First-principles data

Compound	System	lab value	Theory	Remark	Result
TaS2	V_Ta^× defect in a sheet, in the sulfur-rich limit, using a cell of 36 atoms	-	r2SCAN	doubtful	formation energy -0.2 eV
4H-SnS2	atomically thin sheet, 4 monolayers	SnS2 (P-3m1): ionisation energy 6.44 eV (single crystal, 300 K, slight surface contamination, possible band bending, XPS)	PBE+D3	doubtful	ionization potential (IP) 6.6 eV